MnC2O6 [R-3], sheet, 2 layers | HISS | theoretical electronic band gap: 3.9 eV
As4BiLa5 [I4/mmm, No. 139], (1 1 0) facet, 9.3 Å film | HSE12s (remark: doubtful: the gap is so narrow that the bands may be crossed or inverted) | theoretical electronic band gap: 0.1 eV
HfNbMn2 [P4/mmm], (110) surface, 4.3 Å film | PBEsol+DMFT | theoretical electronic band gap: 0.0 eV
CaN6Zr5 [C2/m, No. 12], (0 1 0) facet, 4.9 Å film | PBEsol | theoretical electronic band gap: 0.0 eV